DFT results

According to AM05, hexagonal Mg2Cu3Si in P63/mmc, hexagonal has a density of states N(E) averaged over approximately E_F ± 0.4 eV of 0.223 states/eV per atom. According to GFN1-xTB (tight binding), hexagonal TiMoS4 in P-6m2, hexagonal has a density of states N(E) averaged over approximately E_F ± 0.4 eV of 0.305 states/eV per atom. At the LDA level, Sb substituting for Te in WVS2Te2 in P-6m2 (12.5% Sb) shows a density of states N(E) averaged over approximately E_F ± 0.4 eV of 0.490 states/eV per atom, a net μ_spin per cell of 0.018 μB and a maximum local spin moment of 0.005 μB. At the PBE level, tetragonal Fe2Co3Ni3 in P4mm, tetragonal shows a density of states N(E) averaged over approximately E_F ± 0.4 eV of 0.856 states/eV per atom, an electron spin polarization in an energy window around E_F of -49.43 % and a maximum local spin moment of 2.761 μB. According to PBE, O_N (next to 3 Hf and 3 Zr) in rhombohedral Hf2Zr2CN3 in R3m, rhombohedral (dopant: O, 16.7%) has a density of states N(E) averaged over approximately E_F ± 0.4 eV of 0.316 states/eV per atom. According to RPBE, trigonal In2AlP3 in P-3m1, trigonal has a density of states N(E) averaged over approximately E_F ± 0.4 eV of 0.419 states/eV per atom. According to PBEsol, Mn_V in tetragonal VFeN2 in P-4m2, tetragonal (sublattice concentration 1/8) has a density of states N(E) averaged over approximately E_F ± 0.4 eV of 0.809 states/eV per atom, an electron spin polarization in an energy window around E_F of -0.20 % and a maximum local spin moment of 0.069 μB. According to PBEsol, V_Ga^{0} (next to 6 Ga) in rhombohedral Ga13C2 in R-3m, rhombohedral (30-atom supercell) (remark: doubtful) has a density of states N(E) averaged over approximately E_F ± 0.4 eV of 0.345 states/eV per atom.